Simulation summary

AlAs (F-43m) with Se on 6.25% of the As sites (1.4×10²¹ cm⁻³), periodic array of neutral dopants, at the undoped r2SCAN lattice, no spin-orbit coupling by HSE06 on r2SCAN geometries (remark: not checked against measurements) → Fermi level position with respect to the conduction band edge (EF − Ec) 0.499 eV
InGaZnO4 (R3m) with Zr on 4% of the Zn sites (4.9×10²⁰ cm⁻³), crystal with Ga and Zn in separate layers, periodic array of neutral dopants, at the undoped r2SCAN lattice, no spin-orbit coupling by TASK on r2SCAN geometries (remark: not checked against measurements) → electron Fermi energy (EF − Ec) from the unperturbed host band structure at the same carrier concentration 1.051 eV, rigid-band density of states at the Fermi level of the undoped host at the same electron concentration 1.7e+21 per eV per cm³
Nb-doped InGaZnO₄ (R3m, 4% of Ga sites, 4.9×10²⁰ cm⁻³), crystal with separate Ga and Zn layers, neutral dopants in a periodic supercell, undoped r2SCAN lattice parameters, Cs site symmetry, without SOC by TASK on r2SCAN geometries (remark: not checked against measurements; the Fermi level is uncertain) → Fermi level position with respect to the conduction band edge (EF − Ec) 1.034 eV
In₂O₃:Se (Ia-3, [Se] = 9.5×10²⁰ cm⁻³, 3.12% of In sites), periodically repeated neutral dopants, site with 6 O neighbors and point symmetry 1, r2SCAN lattice constants of the pristine host, no SOC by TASK on r2SCAN geometries (remark: not checked against measurements; another form is close in energy, and other methods may prefer it) → εF − εc for the undoped host with a jellium background at matched electron concentration 1.119 eV
Nb-substituted cubic SrTiO₃ (Pm-3m) ([Nb] = 1.0×10²¹ cm⁻³, 6.25% of Ti sites), periodic dopants in charge state q = 0, undoped lattice parameters from r2SCAN, w/o SOC by TASK on r2SCAN geometries (remark: not checked against measurements; forms that distort the whole host were lower) → εF − εc for the undoped host with a jellium background at matched electron concentration 0.140 eV
BP (F-43m) with Sn on 3.12% of the B sites (1.3×10²¹ cm⁻³), periodic array of neutral dopants, at the undoped r2SCAN lattice, no spin-orbit coupling by HSE06 on r2SCAN geometries (remark: not checked against measurements) → electron Fermi energy (EF − Ec) from the unperturbed host band structure at the same carrier concentration 0.310 eV, rigid-band density of states at the Fermi level of the undoped host at the same electron concentration 6.9e+21 per eV per cm³
heavily bromine-doped In₂O₃ (Ia-3) with 4.17% oxygen-site substitution (1.9×10²¹ cm⁻³), periodic dopants in charge state q = 0, undoped lattice parameters from r2SCAN, w/o SOC by LAK on r2SCAN geometries (remark: not checked against measurements) → Fermi level position with respect to the conduction band edge (EF − Ec) 1.635 eV
tellurium-doped BP (F-43m) with a dopant concentration of 6.7×10²⁰ atoms/cm³ (1.56% of the phosphorus replaced), periodic dopants in charge state q = 0, undoped lattice parameters from r2SCAN, w/o SOC by HSE06 on r2SCAN geometries (remark: not checked against measurements) → εF − εc for the undoped host with a jellium background at matched electron concentration 0.201 eV
wurtzite CdS, space group P6₃mc (No. 186), doped with I at 2.78% of the S sites (5.5×10^20 cm^-3), regular array of uncharged dopant atoms, r2SCAN+rVV10-optimized cell of the undoped host, spin-orbit effects omitted by HSE06 on r2SCAN geometries (remark: not checked against measurements) → electron Fermi energy (EF − Ec) from the unperturbed host band structure at the same carrier concentration 0.954 eV, rigid-band density of states at the Fermi level of the undoped host at the same electron concentration 1.2e+21 per eV per cm³
Br-doped InGaZnO₄ (R3m, 1.56% of O sites, 7.7×10²⁰ cm⁻³), Ga and Zn in separate layers, periodic neutral dopants, site beside 1 Ga and 3 Zn, undoped r2SCAN lattice, no SOC by TASK on r2SCAN geometries (remark: not checked against measurements) → εF − εc for the undoped host with a jellium background at matched electron concentration 0.925 eV
S_P-doped InAlP₂ (P-4m2) at 3.12% site fraction, 6.8×10²⁰ S/cm³, ordered alloy supercell, periodic charge-neutral doping, pristine r2SCAN lattice constants, SOC not included by r2SCAN (remark: not checked against measurements; the sampled k-points may miss some valleys) → Fermi level position with respect to the conduction band edge (EF − Ec) 0.249 eV
α-Ga₂O₃ (R-3c) doped with Ge on 3.12% of the Ga sites (1.3×10²¹ cm⁻³), periodic dopants in charge state q = 0, undoped lattice parameters from r2SCAN, w/o SOC by HSE06 on r2SCAN geometries (remark: not checked against measurements) → electron Fermi energy (EF − Ec) from the unperturbed host band structure at the same carrier concentration 1.294 eV, rigid-band density of states at the Fermi level of the undoped host at the same electron concentration 1.9e+21 per eV per cm³
In2O3 (Ia-3) with Ge on 1.56% of the In sites (4.8×10²⁰ cm⁻³), periodic array of neutral dopants, site beside 6 O, at the undoped r2SCAN lattice, site symmetry -3, no spin-orbit coupling by TASK on r2SCAN geometries (remark: not checked against measurements; another form is close in energy, and other methods may prefer it) → εF − εc for the undoped host with a jellium background at matched electron concentration 0.761 eV
sulfur-doped GaSb (F-43m) with a dopant concentration of 5.5×10²⁰ atoms/cm³ (3.12% of the antimony replaced), regular array of uncharged dopant atoms, r2SCAN+rVV10-optimized cell of the undoped host, spin-orbit effects omitted by LAK on r2SCAN geometries (remark: not checked against measurements; the sampled k-points may miss some valleys) → εF − εc for the undoped host with a jellium background at matched electron concentration 0.462 eV
SnO₂ (tetragonal, P42/mnm) with 3.12% I occupancy of the O site (1.7×10²¹ cm⁻³), periodic array of neutral dopants, undoped r2SCAN lattice, site symmetry m, no SOC by r2SCAN (remark: not checked against measurements; the host is distorted throughout the cell; another form is close in energy, and other methods may prefer it) → εF − εc for the undoped host with a jellium background at matched electron concentration 1.587 eV
Zn2SnO4 (P4122) with Si on 6.25% of the Zn sites (1.5×10²¹ cm⁻³), periodic array of neutral dopants, site beside 4 O, at the undoped r2SCAN lattice, site symmetry 2, no spin-orbit coupling by TASK on r2SCAN geometries (remark: not checked against measurements; another form is close in energy, and other methods may prefer it) → εF − εc for the undoped host with a jellium background at matched electron concentration 1.841 eV
tin-doped GaP (F-43m) with a dopant concentration of 3.9×10²⁰ atoms/cm³ (1.56% of the gallium replaced), periodic dopants in charge state q = 0, undoped lattice parameters from r2SCAN, w/o SOC by r2SCAN (remark: not checked against measurements) → electron Fermi energy (EF − Ec) from the unperturbed host band structure at the same carrier concentration 0.141 eV, rigid-band density of states at the Fermi level of the undoped host at the same electron concentration 4.3e+21 per eV per cm³
MgZnO₂, Pmc2₁ phase, with 6.25% of Mg replaced by Sb (1.3 × 10^21 cm^-3), ordered alloy, charge-neutral dopants repeated periodically, cell at the pristine-host r2SCAN lattice, dopant site symmetry m (Cs), spin-orbit omitted by HSE06 on r2SCAN geometries (remark: not checked against measurements; another form is close in energy, and other methods may prefer it) → εF − εc for the undoped host with a jellium background at matched electron concentration 1.144 eV
cubic BN (F-43m) with S on 6.25% of the N sites (5.3×10²¹ cm⁻³), periodic array of neutral dopants, at the undoped r2SCAN lattice, no spin-orbit coupling by r2SCAN (remark: not checked against measurements) → εF − εc for the undoped host with a jellium background at matched electron concentration 1.132 eV
GaN (P63mc) with Cl on 1.39% of the N sites (6.1×10²⁰ cm⁻³), periodic array of neutral dopants, at the undoped r2SCAN lattice, no spin-orbit coupling by r2SCAN (remark: not checked against measurements) → Fermi level position with respect to the conduction band edge (EF − Ec) 1.334 eV
Zn2SnO4 (P4122) with Cl on 3.12% of the O sites (1.5×10²¹ cm⁻³), periodic array of neutral dopants, site beside 3 Zn and 1 Sn, at the undoped r2SCAN lattice, site symmetry 1, no spin-orbit coupling by r2SCAN (remark: not checked against measurements) → εF − εc for the undoped host with a jellium background at matched electron concentration 1.388 eV
tellurium-doped BAs (F-43m) with a dopant concentration of 5.7×10²⁰ atoms/cm³ (1.56% of the arsenic replaced), periodic dopants in charge state q = 0, undoped lattice parameters from r2SCAN, w/o SOC by r2SCAN (remark: not checked against measurements) → electron Fermi energy (EF − Ec) from the unperturbed host band structure at the same carrier concentration 0.199 eV, rigid-band density of states at the Fermi level of the undoped host at the same electron concentration 4.6e+21 per eV per cm³
InN:Ge (P63mc, [Ge] = 2.0×10²¹ cm⁻³, 6.25% of In sites), periodic dopants in charge state q = 0, undoped lattice parameters from r2SCAN, w/o SOC by TASK on r2SCAN geometries (remark: not checked against measurements) → electron Fermi energy (EF − Ec) from the unperturbed host band structure at the same carrier concentration 2.061 eV, rigid-band density of states at the Fermi level of the undoped host at the same electron concentration 2.7e+21 per eV per cm³
Lu-doped ZnO (P63mc, 1.39% of Zn sites substituted, 5.9×10²⁰ cm⁻³), periodic dopants in charge state q = 0, undoped lattice parameters from r2SCAN, w/o SOC by r2SCAN (remark: not checked against measurements) → εF − εc for the undoped host with a jellium background at matched electron concentration 0.872 eV
Se-doped InN (P63mc, 1.39% of N sites substituted, 4.5×10²⁰ cm⁻³), periodic dopants in charge state q = 0, undoped lattice parameters from r2SCAN, w/o SOC by TASK on r2SCAN geometries (remark: not checked against measurements) → εF − εc for the undoped host with a jellium background at matched electron concentration 1.181 eV
β-Ga₂O₃ (C2/m) with 8.33% Re occupancy of the Ga sublattice (N_Re = 3.2×10²¹ cm⁻³), periodic neutral impurity centers, 6 O in the first coordination shell, pristine r2SCAN lattice vectors, non-SOC calculation by r2SCAN (remark: not checked against measurements; dopant states pin the Fermi level, so the carrier count is an estimate) → electron Fermi energy (EF − Ec) from the unperturbed host band structure at the same carrier concentration 0.659 eV, rigid-band density of states at the Fermi level of the undoped host at the same electron concentration 1.1e+21 per eV per cm³
AlP:Si (F-43m, [Si] = 1.5×10²¹ cm⁻³, 6.25% of the Al sublattice), periodic dopants in charge state q = 0, undoped lattice parameters from r2SCAN, w/o SOC by TASK on r2SCAN geometries (remark: not checked against measurements) → Fermi level position with respect to the conduction band edge (EF − Ec) 0.502 eV
AlAs:Te (F-43m, [Te] = 1.4×10²¹ cm⁻³, 6.25% of the As sublattice), periodic dopants in charge state q = 0, undoped lattice parameters from r2SCAN, w/o SOC by HSE06 on r2SCAN geometries (remark: not checked against measurements) → εF − εc for the undoped host with a jellium background at matched electron concentration 0.514 eV
ZnO (P63mc) with Ce on 2.78% of the Zn sites (1.2×10²¹ cm⁻³), periodic array of neutral dopants, at the undoped r2SCAN lattice, site symmetry m, no spin-orbit coupling by LAK on r2SCAN geometries (remark: not checked against measurements; another form is close in energy, and other methods may prefer it) → electron Fermi energy (EF − Ec) from the unperturbed host band structure at the same carrier concentration 1.181 eV, rigid-band density of states at the Fermi level of the undoped host at the same electron concentration 2e+21 per eV per cm³
β-Ga₂O₃ (C2/m) with 8.33% Ta occupancy of the Ga sublattice (N_Ta = 3.2×10²¹ cm⁻³), ordered array of neutral impurities, 6 nearest-neighbor O, pure host's r2SCAN lattice, local symmetry Cs, spin-orbit coupling neglected by HSE06 on r2SCAN geometries (remark: not checked against measurements; dopant states pin the Fermi level, so the carrier count is an estimate) → electron Fermi energy (EF − Ec) from the unperturbed host band structure at the same carrier concentration 1.553 eV, rigid-band density of states at the Fermi level of the undoped host at the same electron concentration 2.6e+21 per eV per cm³
tin-doped BP (F-43m) with a dopant concentration of 6.7×10²⁰ atoms/cm³ (1.56% of the boron replaced), periodic dopants in charge state q = 0, undoped lattice parameters from r2SCAN, w/o SOC by r2SCAN (remark: not checked against measurements) → Fermi level position with respect to the conduction band edge (EF − Ec) 0.174 eV
AlP (F-43m) with Si on 1.56% of the Al sites (3.8×10²⁰ cm⁻³), periodic array of neutral dopants, at the undoped r2SCAN lattice, no spin-orbit coupling by r2SCAN (remark: not checked against measurements) → Fermi level position with respect to the conduction band edge (EF − Ec) 0.220 eV